{"compound": "elementary step C6H6* + O* → cyclo-CCHCHCHCHCH* + OH* over Ir(111)", "method": "harmonic transition-state theory on RPBE//rev-vdW-DF2", "log10 of the site-normalized forward rate constant in s⁻¹ at unit coverages, 200 °C": -5.3, "log10 of the site-normalized forward rate constant in s⁻¹ at unit coverages, 300 °C": -2.0, "log10 of the site-normalized forward rate constant in s⁻¹ at unit coverages, 400 °C": 0.4, "common logarithm of the rate constant of the back reaction in s⁻¹ per site, at 300 °C and unit coverages": 4.3}
{"compound": "transfer of one O atom from adsorbed CH3NC(CH3)(O)NCH3 to the Ru(10-11) surface to leave adsorbed Me-amd", "system": "Me-amd: N,N'-dimethylacetamidinate", "method": "harmonic transition-state theory on RPBE//rev-vdW-DF2", "lg(k_fwd/s⁻¹) at 200 °C": 8.5, "lg(k_fwd/s⁻¹) at 300 °C": 9.4, "lg(k_fwd/s⁻¹) at 400 °C": 10.0, "common logarithm of the rate constant of the back reaction in s⁻¹ per site, at 300 °C and unit coverages": -2.4}
{"compound": "the reaction H2* → 2 H* on Al/Ni-terminated NiAl(110)", "method": "harmonic transition-state theory on r²SCAN+rVV10//rev-vdW-DF2", "remark": "the same calculation in rev-vdW-DF2 missed its lab check on barriers; DFT didn't follow the whole path", "lg(k_fwd/s⁻¹) at 200 °C": 10.9, "lg(k_fwd/s⁻¹) at 300 °C": 10.8, "lg(k_fwd/s⁻¹) at 400 °C": 10.7, "common logarithm of the rate constant of the back reaction in s⁻¹ per site, at 300 °C and unit coverages": 6.1, "reactive sticking coefficient at 300 °C (log10)": -1.0}
{"compound": "reaction MoCp(CO)(NO)* → MoCp(NO)* + CO* on Mo(110)", "method": "harmonic transition-state theory on rev-vdW-DF2", "remark": "this method missed its lab check on barriers", "lg(k_fwd/s⁻¹) at 200 °C": 3.4, "lg(k_fwd/s⁻¹) at 300 °C": 5.2, "lg(k_fwd/s⁻¹) at 400 °C": 6.4, "common logarithm of the rate constant of the back reaction in s⁻¹ per site, at 300 °C and unit coverages": 11.4}
{"compound": "CH3OH(ads) → CH3O(ads) + H(ads) on Al-terminated RuAl(100)", "method": "harmonic transition-state theory on r²SCAN+rVV10//rev-vdW-DF2", "remark": "the same calculation in rev-vdW-DF2 missed its lab check on barriers", "lg(k_fwd/s⁻¹) at 200 °C": 10.3, "lg(k_fwd/s⁻¹) at 300 °C": 10.7, "lg(k_fwd/s⁻¹) at 400 °C": 11.0, "common logarithm of the rate constant of the back reaction in s⁻¹ per site, at 300 °C and unit coverages": 3.8, "reactive sticking coefficient at 300 °C (log10)": 0.0}
{"compound": "CHCHCCH* dissociation into CHCHC* and CH* on Rh(111)", "method": "harmonic transition-state theory on RPBE//rev-vdW-DF2", "lg(k_fwd/s⁻¹) at 200 °C": 0.4, "lg(k_fwd/s⁻¹) at 300 °C": 2.6, "lg(k_fwd/s⁻¹) at 400 °C": 4.2, "common logarithm of the rate constant of the back reaction in s⁻¹ per site, at 300 °C and unit coverages": 1.4}
{"compound": "reaction RuI2* → RuI* + I* on Ru/Si-terminated CsCl-type RuSi(110)", "method": "harmonic transition-state theory on RPBE//rev-vdW-DF2", "lg(k_fwd/s⁻¹) at 200 °C": 6.1, "lg(k_fwd/s⁻¹) at 300 °C": 7.2, "lg(k_fwd/s⁻¹) at 400 °C": 8.1, "common logarithm of the rate constant of the back reaction in s⁻¹ per site, at 300 °C and unit coverages": 10.9}
{"compound": "reaction Rh(Me-amd)(CO)* → Rh(CO)* + Me-amd* on Si-terminated MnP-type RhSi(011) (axes b < a < c)", "system": "Me-amd: N,N'-dimethylacetamidinate", "method": "harmonic transition-state theory on r²SCAN+rVV10//rev-vdW-DF2", "remark": "the same calculation in rev-vdW-DF2 missed its lab check on barriers", "lg(k_fwd/s⁻¹) at 200 °C": 8.0, "lg(k_fwd/s⁻¹) at 300 °C": 8.8, "lg(k_fwd/s⁻¹) at 400 °C": 9.3, "common logarithm of the rate constant of the back reaction in s⁻¹ per site, at 300 °C and unit coverages": 9.4}
{"compound": "CH3CH(ads) → CH3C(ads) + H(ads) on Si-terminated NbSi2(10-12)", "method": "harmonic transition-state theory on rev-vdW-DF2", "remark": "this method missed its lab check on barriers", "lg(k_fwd/s⁻¹) at 200 °C": 9.1, "lg(k_fwd/s⁻¹) at 300 °C": 9.8, "lg(k_fwd/s⁻¹) at 400 °C": 10.3, "common logarithm of the rate constant of the back reaction in s⁻¹ per site, at 300 °C and unit coverages": 7.3}
{"compound": "the reaction CH3C(O)CHC(O)O* → CH3C(O)CHCO* + O* on Cu(111)", "method": "harmonic transition-state theory on optB88-vdW//rev-vdW-DF2", "remark": "the same calculation in rev-vdW-DF2 missed its lab check on barriers", "lg(k_fwd/s⁻¹) at 200 °C": 1.9, "lg(k_fwd/s⁻¹) at 300 °C": 4.0, "lg(k_fwd/s⁻¹) at 400 °C": 5.5, "common logarithm of the rate constant of the back reaction in s⁻¹ per site, at 300 °C and unit coverages": 11.0}
{"compound": "splitting of surface-bound BN into adsorbed boron and nitrogen atoms on Ni/Si-terminated NiSi(111)", "method": "harmonic transition-state theory on optB88-vdW//rev-vdW-DF2", "remark": "the same calculation in rev-vdW-DF2 missed its lab check on barriers; the barrier may be far too high, as the path may not begin at the reactant's lowest pose", "lg(k_fwd/s⁻¹) at 200 °C": -3.6, "lg(k_fwd/s⁻¹) at 300 °C": -0.6, "lg(k_fwd/s⁻¹) at 400 °C": 1.5}
{"compound": "SiCl3I* dissociation into SiCl2I* and Cl* on the Si-terminated C49-TiSi2(021) surface (a < c < b)", "method": "harmonic transition-state theory on RPBE//rev-vdW-DF2", "remark": "the reactant is unbound in this method, so this means little", "lg(k_fwd/s⁻¹) at 200 °C": 3.0, "lg(k_fwd/s⁻¹) at 300 °C": 4.7, "lg(k_fwd/s⁻¹) at 400 °C": 5.8}